DD-r2SCAN predicts that Cl on the C site (Cl_{C}) in 4H-SiC (on the hexagonal site of C, net spin 0 μB at charge +3 and 1 μB at charge +2, in a metastable form at charge +3) (remark: other motions may carry the capture; the carrier moves to other atoms on the way, and a lower barrier may exist; such barriers missed their lab check, and real ones can be far lower) has a Marcus capture barrier (electron capture at charge +3) of 0.49 eV.
HISS gives the Sb–N complex (Sb_{Si}–N_{i}) in diamond cubic Si [#227] (net spin 0 μB at charge +2 and 1 μB at charge +1) (remark: other motions may carry the capture; such barriers missed their lab check, and real ones can be far lower) a Marcus capture barrier (electron capture at charge +2) of 1.48 eV.
DD-r2SCAN predicts that a F interstitial defect (F_{i}) in m-HfO2 (net spin 1 μB at charge 0 and 0 μB at charge -1, in a metastable form at charge 0) (remark: the host also self-traps holes; such barriers missed their lab check, and real ones can be far lower) has a Marcus capture barrier (hole capture at charge -1) of 0.00 eV.
DFT-HSE06 predicts that a H interstitial defect (H_{i}) in monoclinic HfZrO4 [#7] (net spin 1 μB at charge 0 and 0 μB at charge -1) (remark: one charge is never the lowest (negative U); a lower electronic state was found; the host also self-traps holes; such barriers missed their lab check, and real ones can be far lower) has a Marcus capture barrier (hole capture at charge -1) of 0.00 eV.